Calculated properties

At the rev-vdW-DF2 level, an atomically thin sheet of ZrSnS4 in P2/m, monoclinic (2L) shows a cleavage energy of 0.31 J/m2.